First-principles data

| Compound | Space group | Case | Theory | Remark | Result |
|---|---|---|---|---|---|
| monoclinic SnGeSi | C2/m | -1.6% biaxial strain parallel to (100) | DFT (PBEsol) | - | density of electronic states g(E) within roughly 0.2 eV on either side of the Fermi level 0.047 states/eV per atom; total energy per atom referenced to zero strain 5.659 meV atom⁻¹; direction-averaged in-plane stress σ<sub>ip</sub> (positive for tension) -2.252 GPa |
| tetragonal thallium nickel bromide (Tl<sub>2</sub>NiBr<sub>5</sub>) | I4mm | - | SevenNet-l3i5 (machine-learned potential) | doubtful: it relaxed to a cell whose proportions differ from the given one's by over 8% | formation energy per atom -0.6 eV/atom |
| trigonal InAl<sub>5</sub>AsSb<sub>5</sub> | P3m1 | 1.5 GPa | B1WC | - | mean atomic volume 28 A^3/atom |
| La4Ga2Si3Ge3 | C2 | - | HISS | - | mean atomic volume 23 A^3/atom |
| orthorhombic intermetallic TiRu<sub>2</sub>AgAl<sub>2</sub> | Cmmm | - | HSE06 hybrid DFT | - | lowest Γ-point phonon frequency excluding acoustic modes (imaginary reported as negative) 128.4 cm-1 |
| monoclinic rubidium sodium magnesium oxide (RbNaMgO<sub>2</sub>) | C2/c | -1.5% biaxial strain parallel to (001) | DFT (PBEsol) | - | static relative permittivity 12 |
| SnBi4Se7 | P-3m1 | on the lattice of SnBi4S7 | HISS+SOC | - | theoretical minimum vertical band gap 0.376 eV |
| Rb3Cr3Se5S | Cm | - | MACE-MPA-0 (machine-learned potential) | - | Hill shear modulus 24.58 GPa; E<sub>VRH</sub> 62.29 GPa; max. Γ phonon freq. (computed cell) 258.5 cm-1; ΔH<sub>mix</sub> relative to RbCrSe<sub>2</sub> (R3m) and RbCrS<sub>2</sub> (R3m) 3.346 meV atom⁻¹; ν<sub>H</sub> 0.267; polycrystalline P-wave velocity 4.054 km s⁻¹ |